{"compound": "CH(a) → C(a) + H(a) over the Co/Si-terminated CoSi2(110) facet", "method": "harmonic transition-state theory on rev-vdW-DF2", "remark": "this method missed its lab check on barriers", "log10 of the rate constant of the forward reaction in s⁻¹ at 200 °C": -4.4, "log10 of the rate constant of the forward reaction in s⁻¹ at 300 °C": -1.3, "log10 of the rate constant of the forward reaction in s⁻¹ at 400 °C": 0.9, "log10 of the backward rate constant in site⁻¹ s⁻¹ at 300 °C and unit coverages": 5.9}